First-principles data

We ran DFT (r2SCAN) on CaPt2InSn (P4/nmm) and found that its density is 9.94 g cm⁻³.
We ran r2SCAN+U on cubic quadruple perovskite Mn7CaO12 and found that its λ_dip (reflectance) is 600 nm and its reflectance at the dip is 13 %.
When lepidocrocite (iron(III) oxyhydroxide) (Cmc21) is calculated with hybrid DFT (HSE06), the theoretical Eg^dir is 3.32 eV.
When the lithium scandium plutonium sulfide Li2ScPuS4 (P2/m) is calculated with hybrid DFT (HSE06), the theoretical band-gap energy is 1.41 eV.